Computed values

With r²SCAN, we obtain for Mo2PdSi3 in Amm2 (remark: without LO-TO splitting) a top zone-centre optical mode of 316 cm⁻¹. With LDA, we obtain for ordered Hg0.5Zn0.5Se in P-4m2 (remark: without LO-TO splitting) a top zone-centre optical mode of 221 cm⁻¹. Calculations on ordered Mg0.4Cd0.2Zn0.4S in I-4m2 with GGA-PBEsol (remark: without LO-TO splitting) yield a top zone-centre optical mode of 408 cm⁻¹. Calculations on VIr2Zn in P4/mmm with HSE (remark: without LO-TO splitting) yield a top zone-centre optical mode of 304 cm⁻¹. With PET-OMAD-S (machine-learned potential), we obtain for ordered InP0.6Sb0.4 in I-4m2 (remark: without LO-TO splitting) a top zone-centre optical mode of 296 cm⁻¹. Calculations on V3IrRh2 in C2/m with r²SCAN (remark: without LO-TO splitting) yield a top zone-centre optical mode of 253 cm⁻¹. With SevenNet-l3i5 (machine-learned potential), we obtain for CdPdNiIn in F-43m (remark: without LO-TO splitting) a top zone-centre optical mode of 163 cm⁻¹. With MACE-MPA-0 (machine-learned potential), we obtain for ordered Hg0.25Zn0.75S0.25Te0.75 in R3m (remark: without LO-TO splitting) a top zone-centre optical mode of 274 cm⁻¹. Calculations on Sr2Ir2AlSi in P4mm (under biaxial strain of -4.5% in the (001) plane) with GGA-PBEsol (remark: without LO-TO splitting) yield a top zone-centre optical mode of 395 cm⁻¹. Calculations on ZrPt4Sn in F-43m (in the unit cell of ZrNi4Sn) with r²SCAN (remark: without LO-TO splitting) yield a top zone-centre optical mode of 443 cm⁻¹. With PET-MAD-S 1.6 (machine-learned potential), we obtain for RbBrF in I4/mmm (on the lattice of RbIF) (remark: without LO-TO splitting) a top zone-centre optical mode of 251 cm⁻¹. Calculations on In2GaP2As in I-4m2 (+1.5% biaxial strain in the (001) plane) with GGA-PBEsol (remark: without LO-TO splitting) yield a top zone-centre optical mode of 318 cm⁻¹. With GGA-PBEsol, we obtain for Fe2Sb2O7 in C2/m (on the lattice of Fe2As2O7) (remark: without LO-TO splitting) a top zone-centre optical mode of 978 cm⁻¹. With MACE-MPA-0 (machine-learned potential), we obtain for Ti2FeIr2NiAl2 in P-4m2 (remark: without LO-TO splitting) a top zone-centre optical mode of 324 cm⁻¹. Calculations on CaPdAuGa in R3m with PET-OMAD-S (machine-learned potential) (remark: without LO-TO splitting) yield a top zone-centre optical mode of 200 cm⁻¹. Calculations on fct CoPt (+2% axial strain along [001] at fixed cross-section) with MEAM (force field) (remark: without LO-TO splitting) yield a top zone-centre optical mode of 209 cm⁻¹.